First-principles data

Compound & Space group & Functional & Theoretical bandgap energy [eV] & expt. \\
\hline
chalcopyrite AIS & - & DFT-HSE06 & 1.47 & band gap = 1.87 eV (chalcopyrite, direct) \\
Rb$_3$ZnCl$_5$ & Fm$\bar{3}$m & DFT-HSE06 & 5.35 & - \\